formula	method	remark	result
an O vacancy holding one H in amorphous In-Ga-Zn oxide (In:Ga:Zn = 2:1:2)	DD-PBE0	a learned potential made the glass; not checked against measurements; in r2SCAN it would probably ionise first at some sites	standard deviation across sites of the minimum activation energy for a single hop of H from a metal to a hydroxyl, in the +1 charge state 0.27 eV
an O vacancy holding two H in amorphous In-Ga oxide (In:Ga = 1:2)	HISS	a learned potential made the glass; not checked against measurements; only 4 of 8 sites gave a value; a larger cell would probably lower r2SCAN's barrier at some sites	σ over sites of the lowest single-hop ΔE‡ for 2 M–H → M–H + OH at q = 0 0.29 eV; site-to-site spread (1σ) in the lowest elementary-step reaction barrier from two metal-coordinated H to H2 at charge 0 0.58 eV
Cl interstitial in low-density amorphous InGaZnO4 (4.75 g/cm³)	HSE06 (relaxed in HSE06)	a learned potential made the glass; not checked against measurements; a lower hop is often missed; one hop doesn't show how mobile it is	standard deviation over sites of the lowest single-hop barrier for Cl migration, charge -1 0.48 eV
an O vacancy in amorphous In-Ga-Mg oxide (In:Ga:Mg = 1:1:1)	HISS	a learned potential made the glass; not checked against measurements; in r2SCAN it would probably ionise first at most sites; a larger cell would probably lower r2SCAN's barrier at most sites	SD over sites of the lowest one-hop vacancy diffusion barrier, charge state 0 0.48 eV